| Crystal | Symmetry | Method | Result |
|---|---|---|---|
| monoclinic C10H16Cl4Se | C2/c, #15 | r2SCAN+rVV10 | per-atom electron population of the occupied C(2p) states 3.2; per-atom electron population of the occupied H(1s) states 0.7; centroid of the occupied H 1s PDOS (E_VBM = 0) -4.48 eV; per-atom electron population of the occupied Se(4p) states 3.4; per-atom electron population of the occupied Cl(3p) states 5.3; centroid of the occupied Cl 3p PDOS (E_VBM = 0) -1.51 eV |
| LaAg2Sn2 | C2/m | r²SCAN | per-atom electron population of the occupied La(5d) states 2.2; EF-referenced center of mass of the occupied La 5d partial DOS -2.23 eV; per-atom electron population of the occupied La(4f) states 0.2; EF-referenced center of mass of the occupied La 4f partial DOS -1.44 eV; per-atom electron population of the occupied Ag(4d) states 9.8; EF-referenced center of mass of the occupied Ag 4d partial DOS -5.12 eV |
| orthorhombic CaCrZr2N4 | Cmcm, #63 | r²SCAN | per-atom electron population of the occupied Cr(3d) states 4.5; EF-referenced center of mass of the occupied Cr 3d partial DOS -3.63 eV; per-atom electron population of the occupied Zr(4d) states 2.3; EF-referenced center of mass of the occupied Zr 4d partial DOS -3.98 eV; per-atom electron population of the occupied N(2p) states 4.2; EF-referenced center of mass of the occupied N 2p partial DOS -4.54 eV |
| tetragonal Sr5Ga2As | I4/mcm, #140 | r²SCAN | per-atom electron population of the occupied As(4p) states 4.9; EF-referenced center of mass of the occupied As 4p partial DOS -2.30 eV |
| rhombohedral BaAu4In2Al | R-3m, #166 | r²SCAN | per-atom electron population of the occupied Ba(5p) states 6.0; EF-referenced center of mass of the occupied Ba 5p partial DOS -13.78 eV; per-atom electron population of the occupied Au(5d) states 9.7; EF-referenced center of mass of the occupied Au 5d partial DOS -4.99 eV; per-atom electron population of the occupied In(5s) states 1.5; EF-referenced center of mass of the occupied In 5s partial DOS -5.44 eV |
| tetragonal La2MgInN | P4/mmm, #123 | r²SCAN | per-atom electron population of the occupied La(5d) states 2.0; EF-referenced center of mass of the occupied La 5d partial DOS -2.07 eV; per-atom electron population of the occupied La(4f) states 0.2; EF-referenced center of mass of the occupied La 4f partial DOS -1.77 eV; per-atom electron population of the occupied In(5s) states 1.2; EF-referenced center of mass of the occupied In 5s partial DOS -5.24 eV |
| CoO(SO4) | C2/c | r2SCAN+U | per-atom electron population of the occupied Co(3d) states 6.8; centroid of the occupied Co 3d PDOS (E_VBM = 0) -4.47 eV; per-atom electron population of the occupied S(3p) states 1.2; centroid of the occupied S 3p PDOS (E_VBM = 0) -6.32 eV; per-atom electron population of the occupied O(2p) states 4.8; centroid of the occupied O 2p PDOS (E_VBM = 0) -3.08 eV |
| orthorhombic InGaAlSb3 | Imm2, #44 | r2SCAN+rVV10 | per-atom electron population of the occupied In(5s) states 1.1; centroid of the occupied In 5s PDOS (E_VBM = 0) -6.03 eV; per-atom electron population of the occupied In(5p) states 1.9; per-atom electron population of the occupied Ga(4s) states 1.2; centroid of the occupied Ga 4s PDOS (E_VBM = 0) -6.88 eV; per-atom electron population of the occupied Ga(4p) states 2.0 |
| trigonal K3YOs2O9 | P-3m1, #164 | r²SCAN | per-atom electron population of the occupied K(3p) states 5.9; EF-referenced center of mass of the occupied K 3p partial DOS -12.90 eV; per-atom electron population of the occupied Y(4d) states 1.3; EF-referenced center of mass of the occupied Y 4d partial DOS -3.92 eV; per-atom electron population of the occupied Os(5d) states 5.1; EF-referenced center of mass of the occupied Os 5d partial DOS -5.50 eV |
| ScPaGe2O8 | I-4m2 | r²SCAN | per-atom electron population of the occupied Sc(3d) states 1.1; centroid of the occupied Sc 3d PDOS (E_VBM = 0) -2.42 eV; per-atom electron population of the occupied Pa(6d) states 1.5; centroid of the occupied Pa 6d PDOS (E_VBM = 0) -3.22 eV; per-atom electron population of the occupied Pa(5f) states 1.4; centroid of the occupied Pa 5f PDOS (E_VBM = 0) -1.93 eV |
| hexagonal terbium trihydride | - | r²SCAN | per-atom electron population of the occupied Tb(5d) states 2.0; EF-referenced center of mass of the occupied Tb 5d partial DOS -3.73 eV; per-atom electron population of the occupied H(1s) states 1.2; EF-referenced center of mass of the occupied H 1s partial DOS -3.97 eV |
| Ca2CuAu3Ge4 | P-4m2 | r²SCAN | per-atom electron population of the occupied Cu(3d) states 9.7; EF-referenced center of mass of the occupied Cu 3d partial DOS -3.03 eV; per-atom electron population of the occupied Au(5d) states 9.6; EF-referenced center of mass of the occupied Au 5d partial DOS -5.35 eV; per-atom electron population of the occupied Ge(4s) states 1.6; EF-referenced center of mass of the occupied Ge 4s partial DOS -8.57 eV |